{"formula": "HgCdTe2", "sg": "P-4m2", "case": "(100) surface, ending in half a plane of HgTe over CdTe", "xc": "r2SCAN+rVV10", "outward displacement of the outermost Hg atoms relative to the slab centre [Å]": -0.64, "outward displacement of the outermost Te atoms relative to the slab centre [Å]": 0.18}
{"formula": "CuHg2GaTe4", "sg": "I-42m", "case": "(001)-oriented surface, terminated by a half layer of Hg over 2 Te", "xc": "r2SCAN+rVV10", "outward displacement of the outermost Hg atoms relative to the slab centre [Å]": -1.36}